Computed values

When boron-doped wurtzite GaN (4.17% of cation sites) ((0001) film, equibiaxial strain -3%, one SQS realization, cell contents Ga$_{46}$B$_{2}$N$_{48}$) is calculated with r²SCAN+rVV10, the mean Z* of Ga normal to the c axis is 2.59 e, the Z*$_{33}$(Ga), mean, with axis 3 along c is 2.76 e, the mean Z* of B normal to the c axis is 2.33 e, the Z*$_{33}$(B), mean, with axis 3 along c is 2.51 e, the mean Z* of N normal to the c axis is -2.58 e and the Z*$_{33}$(N), mean, with axis 3 along c is -2.75 e.
When Ga-doped tetragonal (P42/nmc) Hf$_{0.5}$Zr$_{0.5}$O$_{2}$ with Ga on 12.5% of cation sites and compensating vacancies on 3.12% of O sites (coherent with the (001) plane of the polar phase at 0% biaxial strain, in its own most stable orientation, one SQS supercell (Hf$_{14}$Zr$_{14}$Ga$_{4}$O$_{62}$)) is calculated with r²SCAN+rVV10 (remark: the tetragonal cell is distorted, and is tetragonal only on average), the mean Born charge of gallium is 3.29 e, the mean Born charge of hafnium is 5.17 e, the mean Born charge of zirconium is 5.26 e and the mean Born charge of oxygen is -2.57 e.
We ran r²SCAN+rVV10 on wurtzite GaN with Lu on 16.7% of the cation sites ((0001) film at +1% biaxial strain, one quasi-random Ga40Lu8N48 cell) and found that its mean Z* of Ga normal to the c axis is 2.69 e, its Z*$_{33}$(Ga), mean, with axis 3 along c is 2.78 e, its mean Z* of Lu normal to the c axis is 2.82 e, its Z*$_{33}$(Lu), mean, with axis 3 along c is 3.25 e, its mean Z* of N normal to the c axis is -2.71 e and its Z*$_{33}$(N), mean, with axis 3 along c is -2.86 e.
When wurtzite GaN with In on 33.3% of the cation sites ((0001) film at +2% biaxial strain, one quasi-random Ga32In16N48 cell) is calculated with r²SCAN+rVV10, the mean Z* of Ga normal to the c axis is 2.73 e, the Z*$_{33}$(Ga), mean, with axis 3 along c is 2.81 e, the mean Z* of In normal to the c axis is 2.80 e, the Z*$_{33}$(In), mean, with axis 3 along c is 3.00 e, the mean Z* of N normal to the c axis is -2.75 e and the Z*$_{33}$(N), mean, with axis 3 along c is -2.87 e.
We ran r²SCAN+rVV10 on Zn-doped wurtzite GaN with 12.5% cation substitution and compensating N vacancies on 4.17% of N sites (0 GPa, Ga$_{42}$Zn$_{6}$N$_{46}$ quasirandom supercell, single configuration) and found that its mean Z* of Ga normal to the c axis is 2.61 e, its Z*$_{33}$(Ga), mean, with axis 3 along c is 2.72 e, its mean Z* of Zn normal to the c axis is 1.65 e, its Z*$_{33}$(Zn), mean, with axis 3 along c is 1.84 e, its mean Z* of N normal to the c axis is -2.60 e and its Z*$_{33}$(N), mean, with axis 3 along c is -2.73 e.
When hexagonal wurtzite GaN with 2.08% anion-site As doping (unstrained Ga$_{48}$N$_{47}$As supercell) is calculated with r²SCAN+rVV10, the mean Z* of Ga normal to the c axis is 2.64 e, the Z*$_{33}$(Ga), mean, with axis 3 along c is 2.78 e, the mean Z* of N normal to the c axis is -2.66 e, the Z*$_{33}$(N), mean, with axis 3 along c is -2.80 e, the mean Z* of As normal to the c axis is -1.39 e and the Z*$_{33}$(As), mean, with axis 3 along c is -1.60 e.
When GaN (wurtzite), O content 12.5% of anion sites, compensating cation vacancies 4.17% of cation sites (unstrained Ga$_{46}$N$_{42}$O$_{6}$ supercell) is calculated with r²SCAN+rVV10, the mean Z* of Ga normal to the c axis is 2.63 e, the Z*$_{33}$(Ga), mean, with axis 3 along c is 2.77 e, the mean Z* of N normal to the c axis is -2.56 e, the Z*$_{33}$(N), mean, with axis 3 along c is -2.71 e, the mean Z* of O normal to the c axis is -2.30 e and the Z*$_{33}$(O), mean, with axis 3 along c is -2.25 e.
When lanthanum-doped wurtzite Ga$_{0.75}$Sc$_{0.25}$N (8.33% of cation sites) (0 GPa, Ga$_{32}$Sc$_{12}$La$_{4}$N$_{48}$ quasirandom supercell, single configuration) is calculated with r²SCAN+rVV10, the mean Z* of Ga normal to the c axis is 2.72 e, the Z*$_{33}$(Ga), mean, with axis 3 along c is 2.80 e, the mean Z* of La normal to the c axis is 3.83 e, the Z*$_{33}$(La), mean, with axis 3 along c is 4.00 e, the mean Z* of Sc normal to the c axis is 3.09 e and the Z*$_{33}$(Sc), mean, with axis 3 along c is 3.38 e.